{"compound": "Al2Sc3N5", "space_group": "No. 12", "method": "PBEsol", "hole mass (harmonic mean over directions) [m_e]": 0.424, "shear modulus (Hill average) [GPa]": 162.2, "Young's modulus (Hill average) [GPa]": 390.9, "Poisson's ratio (Hill average)": 0.205, "longitudinal speed of sound in a polycrystal [km/s]": 10.13}
{"compound": "RbTl2TaO4", "space_group": "No. 8", "method": "N12", "hole mass (harmonic mean over directions) [m_e]": 1.517}
{"compound": "scandium orthotantalate", "space_group": "No. 109", "method": "PBEsol", "hole mass (harmonic mean over directions) [m_e]": 2.204, "shear modulus (Hill average) [GPa]": 94.72, "Young's modulus (Hill average) [GPa]": 246.7, "elastic constant C11 [GPa]": 433.2, "elastic constant C12 [GPa]": 22.47}
{"compound": "SnGe2SiO8", "space_group": "No. 12", "method": "r²SCAN", "hole mass (harmonic mean over directions) [m_e]": 1.392}
{"compound": "Mg2Ge2PSb3", "space_group": "C2", "method": "HLE16", "hole mass (harmonic mean over directions) [m_e]": 0.165}
{"compound": "In2TeS4", "space_group": "No. 12", "method": "r2SCAN+D3(BJ)-ATM+SOC", "hole mass (harmonic mean over directions) [m_e]": 0.768}
{"compound": "NaLi2BiBr6", "space_group": "No. 148", "method": "PBEsol", "hole mass (harmonic mean over directions) [m_e]": 1.880, "shear modulus (Hill average) [GPa]": 7.87, "Young's modulus (Hill average) [GPa]": 19.81, "elastic constant C11 [GPa]": 33.64, "elastic constant C12 [GPa]": 10.98}
{"compound": "TlPbTeBr", "space_group": "No. 160", "method": "PBEsol", "hole mass (harmonic mean over directions) [m_e]": 0.279, "shear modulus (Hill average) [GPa]": 10.65, "Young's modulus (Hill average) [GPa]": 28.36, "elastic constant C11 [GPa]": 39.66, "elastic constant C12 [GPa]": 21.00}
{"compound": "Sr2SCl2", "space_group": "No. 164", "method": "r2SCAN+rVV10", "remark": "doubtful", "hole mass (harmonic mean over directions) [m_e]": 1.291}
{"compound": "K3Ag3P2", "space_group": "No. 166", "method": "r2SCAN-L", "hole mass (harmonic mean over directions) [m_e]": 0.641}
{"compound": "Na2SnCl4F2", "space_group": "No. 12", "method": "r2SCAN+D3(BJ)-ATM", "remark": "doubtful", "hole mass (harmonic mean over directions) [m_e]": 2.061}
{"compound": "Sr2MgP2", "space_group": "No. 36", "method": "rev-vdW-DF2", "hole mass (harmonic mean over directions) [m_e]": 0.546}